With DFT (r2SCAN), we obtain for orthorhombic Al2CoNd in Cmcm, #63 an atomic volume of 18.8 Å3/atom.
With r2SCAN broken-symmetry total energies, we obtain for the NV⁻ center with Sn at a back site in 3C-SiC with 2.1% ¹³C and 2.4% ²⁹Si under (0, 0, +1)% strain a singlet–triplet splitting E(singlet) − E(triplet) of 0.16 eV.
With VASP (PBEsol with hybrid band edges), we obtain for 10^19.77 cm⁻³ Na-doped SnSe from growth at 590 °C and anion share 1 a log₁₀(p/cm⁻³) of 19.80, a log₁₀ of the charge carried by compensating defects in e per cm³ of 15.59 and a μ − μ_sat of -0.190 eV.
With DFT (r2SCAN), we obtain for hexagonal LaMgPt in P-62m, #189 a theoretical density of 8.43 g/cm3, an energy above the convex hull of competing phases of -33 meV/atom, an energy of cohesion of 4.73 eV per atom and a N(EF) of 0.79 per eV per atom.
Calculations on the monoclinic Ag3Te2Tl(001) surface in C2/m, #12 with r2SCAN+rVV10 yield an ionisation energy of 4.13 eV.
With hybrid DFT (HSE06), we obtain for corundum-type thulium(III) sulfide (remark: 4f levels left out) a calculated band gap Eg of 3.42 eV. As measured, Tm2S3 (cubic) has a band gap of 2.43 eV.
With r2SCAN+rVV10, we obtain for KBeSb in P63/mmc a formation energy from the elements of -0.36 eV per atom.
With r2SCAN+D4, we obtain for tetragonal cadmium chloride in P42/nmc, #137 a formation energy from the elements of -1.34 eV per atom. Experiment gives CdCl2 (R-3m) a formation enthalpy of -389 kJ/mol, or -1.344 eV/atom (298 K).
With r2SCAN+rVV10, we obtain for monoclinic ordered Zr0.5Ti0.5Te2 in P2/m, #10 a formation energy from the elements of -0.93 eV per atom.
Calculations on the AlGaP2/Si heterojunction with anion–Si interface bonds and +1% strain in the Si with DFT-PBEsol yield an unsigned barrier strain of 0.630 %.
With VASP (PBEsol with hybrid band edges), we obtain for 10^16.5 cm⁻³ Li-doped CuI from growth at 190 °C and anion share 1 a log₁₀(p/cm⁻³) of 18.99, an acceptor energy level of 0.150 eV, a log₁₀ of the charge carried by compensating defects in e per cm³ of 15.93, a common logarithm of the solubility per cubic centimeter of 21.14 and a μ − μ_sat of -0.427 eV.
With DFT-PBE, we obtain for monoclinic NiTh in P21/m, #11 a theoretical density of 11.17 g/cm3, an energy above the convex hull of competing phases of -27 meV/atom, an energy of cohesion of 5.96 eV per atom and a N(EF) of 0.94 per eV per atom.
Calculations on AlZrTe in I4/mmm with r2SCAN+rVV10 yield an atomic volume of 22.0 Å3/atom.
With r2SCAN+rVV10, we obtain for orthorhombic RhSiY in Pnma, #62 a theoretical density of 6.83 g/cm3, an energy above the convex hull of competing phases of -10 meV/atom, an energy of cohesion of 6.11 eV per atom and a N(EF) of 0.42 per eV per atom.
With hybrid DFT (HSE06), we obtain for CsCl-type thallium chloride a calculated band gap Eg of 2.73 eV. Experimentally, it has a band gap of 3.22 eV (indirect).
With DFT (r2SCAN), we obtain for tetragonal Ge2OSe6Sr2Zn in P-421m, #113 a formation energy from the elements of -1.31 eV per atom.
With our DFT code (PBE), we obtain for the NbC/AlN/GaN heterostructure with a 14-monolayer AlN barrier under −0.5% strain (remark: planes in order from the GaN) a sheet carrier density of 20.7 10¹²/cm², an average potential barrier height of 1.84 eV, a minimum nitride-plane buckling Δz_min of 0.58 Å, a 2DEG depth z_2DEG of 12.1 Å and an energy difference between subbands of 0.330 eV.
With DFT (r2SCAN), we obtain for Li2PtSn in F-43m a theoretical density of 8.68 g/cm3, an energy above the convex hull of competing phases of -58 meV/atom, an energy of cohesion of 3.71 eV per atom and a N(EF) of 0.32 per eV per atom.
With r2SCAN+rVV10, we obtain for trigonal CuI3Pb in P3m1, #156 (orbitals: Cu I Pb) a calculated monolayer Eg,dir − Eg of 0.00 eV, an isolated-layer ionization energy IE (work function if metallic) of 4.84 eV, a ΔE_vac across an isolated layer of 0.91 eV, a calculated band gap increase from bulk to freestanding monolayer of -0.21 eV and an isolated-layer net areal moment density m/A of 0 μB per nm².
Calculations on the monoclinic F6Na3Rh(011) surface in P21/c, #14 with r2SCAN+rVV10 yield a surface formation energy of 0.65 J m⁻².
Calculations on +0.6% strained GaP with Cd doping of 3 × 10¹⁶ cm⁻³ with VASP (PBEsol) yield a BE of 57.5 meV, a root-mean-square radius √⟨r²⟩ of 2.03 nm and a dopant freeze-out temperature of 158 K.
Calculations on monoclinic potassium molybdate in C2/m, #12 with DD-r2SCANH with spin-orbit coupling yield a calculated band gap Eg of 8.14 eV.
With r2SCAN+rVV10, we obtain for Be(OH)2 in P212121 a net magnetization of 0.00 Bohr magnetons per atom.
With r2SCAN+rVV10, we obtain for the hexagonal K2NaP(0001) surface in P63/mmc, #194 an ionization potential (semilocal DFT) of 2.02 eV and an electron affinity (semilocal DFT) of 1.20 eV.
Calculations on tetragonal O6PbSi2 in P42/mnm, #136 with r2SCAN+rVV10 yield a formation energy from the elements of -2.14 eV per atom.
With r2SCAN+rVV10, we obtain for orthorhombic Sb2Sc2ThZr in P2221, #17 (remark: the magnetic order is undecided) a net magnetization of 0.00 Bohr magnetons per atom.
Calculations on threefold vacancy beside Si in HfO2, 4.8 nm on 3 nm of SiO2 with hybrid DFT (HSE06) yield a binding energy (BE) of 0.987 eV.
With r2SCAN-D4, we obtain for CHA-type SiGeO4 with 0 CH2 bridges a BE of H2O of 43.3 kJ/mol and a theoretical density of 2.07 g/cm3.
Calculations on orthorhombic BMoNi in Pnma, #62 with DFT (r2SCAN) yield an atomic volume of 10.2 Å3/atom.
With DFT (r2SCAN), we obtain for monoclinic F5TlZr in P21/c, #14 a net magnetization of 0.00 Bohr magnetons per atom.
Calculations on cubic IrLi2Mg in Fm-3m, #225 with DFT (r2SCAN) yield a theoretical density of 6.94 g/cm3, an energy of cohesion of 3.07 eV per atom and a N(EF) of 0.38 per eV per atom.
Calculations on N2 bound to the (001) face of NaF strained by −2% with CCSD(T) embedded in MP2 and periodic PBE-D3 yield a binding energy (BE) of 0.0738 eV.